First-principles data

DFT (LDA) run on tetragonal CoNi [P4/nmm, #129] finished: average DOS within approximately ±0.2 eV of the Fermi level = 1.302 states/eV per atom, near-E_F spin polarization = -71.15 %, largest local spin magnetic moment μ_spin = 1.575 μB [experiment: CoNi (Fm-3m): ordered moment = 1.8 μB (for Co, neutron diffraction)]
DFT (LDA) run on hexagonal MoReTe₄ [P6̄m2, #187] finished: average DOS within approximately ±0.2 eV of the Fermi level = 0.639 states/eV per atom, largest local spin magnetic moment μ_spin = 0.000 μB